First-principles data

r²SCAN+U run on Mg2FeWO6 (space group P1) finished: magnetic moment = 0.00 μB per atom
r²SCAN+rVV10 shifted to the HSE06 gap run on Na3TlAt4 (space group Cmmm) finished: refractive index at 589 nm for light polarized along a = 2.29, refractive index nb at 589 nm = 2.27, refractive index nc at 589 nm = 2.25
r²SCAN+SOC run on NiO2 (space group P63mc) finished: valence-band spin splitting = 1 meV, conduction-band spin splitting = 1 meV
r²SCAN+rVV10 run on ZnSb (space group P-1) finished: colour parameter L* = 74, CIELAB a* = 0.00, b* = -3, colour coordinate C* (CIELAB) = 3